SiSbCl (P3m1, #156) by rev-vdW-DF2 (remark: doubtful) → density of states within about 0.2 eV of the Fermi energy 0.243 states/eV per atom
GeSiCSn (P3m1, #156) by GGA-PBE → density of states within about 0.2 eV of the Fermi energy 0.063 states/eV per atom
TaW2 (Fmmm), -0.75% uniaxial strain along [010] by GGA-PBEsol → density of states within about 0.2 eV of the Fermi energy 0.458 states/eV per atom, Fermi velocity averaged over the Fermi surface 7.680 10⁵ m/s
Ti6GaSb (P-6m2), at 7.5 GPa by r²SCAN+rVV10 → density of states within about 0.2 eV of the Fermi energy 0.892 states/eV per atom
LuNi5 (P6/mmm, #191), +1.12% shear strain between [0001] and [11-20] by RPBE → density of states within about 0.2 eV of the Fermi energy 0.995 states/eV per atom, electron spin polarization in an energy window around EF -40.16 %, largest on-site spin moment 0.390 Bohr magnetons
SnAs (Fm-3m), on the lattice of SnP by AM05 → density of states within about 0.2 eV of the Fermi energy 0.280 states/eV per atom, Fermi velocity averaged over the Fermi surface 16.31 10⁵ m/s
LaZn3Si2 (P6/mmm) by DFT-LDA → density of states within about 0.2 eV of the Fermi energy 0.454 states/eV per atom
MoP (P-6m2) by rSCAN → density of states within about 0.2 eV of the Fermi energy 0.381 states/eV per atom, Fermi velocity averaged over the Fermi surface 6.279 10⁵ m/s
W7Nb (P-4m2, #115), +1.6% uniaxial strain along [100], other dimensions held by GGA-PBEsol (remark: doubtful) → density of states within about 0.2 eV of the Fermi energy 0.453 states/eV per atom
NiAs-type BiRh by r²SCAN+rVV10 → density of states within about 0.2 eV of the Fermi energy 0.604 states/eV per atom, Fermi velocity averaged over the Fermi surface 6.471 10⁵ m/s
LaMnSi2 (Cmcm, #63), -1% biaxial strain in the (100) plane by SCAN → density of states within about 0.2 eV of the Fermi energy 0.285 states/eV per atom, electron spin polarization in an energy window around EF -12.78 %, largest on-site spin moment 2.206 Bohr magnetons [experiment: unstrained LaMnSi2 (TbFeSi2 type, Cmcm): ordered moment = 2.07 μB (for Mn, neutron diffraction)]
TiSnS3Te (P3m1, #156), +0.5% biaxial strain in the (0001) plane by PBE+D3(BJ) (remark: doubtful) → density of states within about 0.2 eV of the Fermi energy 0.186 states/eV per atom